With PET-OMAD-S (machine-learned potential), we obtain for PbCsICl2 (P4/mmm) (remark: doubtful: the cell and its end members may not have kept one structure) a formation energy referenced to the Pm-3m phases of CsPbCl3 and CsPbI3 of 11.42 meV/atom.